First-principles data

[r²SCAN] chlorine substituted for aluminum at the symmetrical Σ11 (113)[1-10] tilt boundary in Al3Sc with the L1_2 structure, substituting on the most open Al site, one solute atom per 1.11 nm² (remark: not checked against measurements): bulk-to-segregation-site energy difference for the solute, substitutional in bulk Al₃Sc as reference (negative = exothermic segregation) = -1.53 eV
[RPBE] Sc substituting for Al at the coincidence interface of Al3Sc(111) with Ti-terminated TiN(111), one antisite atom per 0.87 nm², matched at 1:4 surface cells, rotated by 0°, TiN strained by -3.4% and -3.4% (remark: not checked against measurements; an idealized interface, with no sites tried inside the TiN): solute segregation energy to the energetically preferred site from a substitutional site in bulk Al₃Sc (negative if bound) = -0.06 eV